crystal	space group	case	method	theoretical VBM–CBM gap [eV]
monoclinic C3BrN	P21/m	at 3 GPa	HSE06+D3	4.31
rhombohedral B5PAsSb3	R3m	-1.5% biaxial strain in the (10-10) plane	HSE06	0.95